DFT results

rev-vdW-DF2 predicts that the band of the C-C stretch of CH bonded to two C and Hf (mixed with the bend of CH bonded to two C and Hf; C-C stretch of CH3 bonded to C; the highest in wavenumber of 3 such; 2 modes per cell) at the reacting site after the step O-H* + Hf(MeCp)2Me(OMe) → O-Hf(MeCp)2Me* + MeOH on α-cristobalite SiO2(101) with 4.9 single silanols per nm² (1.6 nm² cell) (remark: not checked against measurements; the product may have lower forms) has an infrared intensity (per cell, field normal to the surface) of 1.6 km/mol.